| Crystal | Case | Functional | Remark | Bond dissociation energy at 0 K [eV] |
|---|---|---|---|---|
| the gas-phase dissociation MoCl4(thf)2 → MoCl4(thf) + THF | thf: tetrahydrofuran | r2SCAN-D4//ωB97X-D3(BJ) | not checked against measurements | 0.71 |
| gas-phase dissociation BMe3(NHMe2) → BMe3 + HNMe2 | - | r2SCAN-D4//ωB97X-D3(BJ) | not checked against measurements | 0.71 |
| the gas-phase dissociation TeMe(NHtBu) → Te(NHtBu) + CH3 | - | r2SCAN-D4//ωB97X-D3(BJ) | not checked against measurements | 1.92 |
| gas-phase dissociation SbCl3(NMe3) → SbCl2(NMe3) + Cl | - | PBE0-D3(BJ)//ωB97X-D3(BJ) | not checked against measurements | 3.48 |
| the gas-phase dissociation NbF5(thf) → NbF5 + THF | thf: tetrahydrofuran | B2GP-PLYP-D3(BJ)//ωB97X-D3(BJ) | not checked against measurements | 1.25 |
| the gas-phase dissociation RhCp(vtms)(CO) → RhCp(vtms) + CO | vtms: vinyltrimethylsilane | ωB97M-V//ωB97X-D3(BJ) | not checked against measurements | 1.56 |
| gas-phase dissociation Ru(vtms)(CO)4 → Ru(CO)4 + SiMe3(vinyl) | vtms: vinyltrimethylsilane | r2SCAN-D4//ωB97X-D3(BJ) | not checked against measurements | 1.29 |
| gas-phase dissociation AlMe2(iPr-amd) → AlMe2 + iPr-amd | iPr-amd: N,N'-diisopropylacetamidinato | B2GP-PLYP-D3(BJ)//ωB97X-D3(BJ) | not checked against measurements | 5.36 |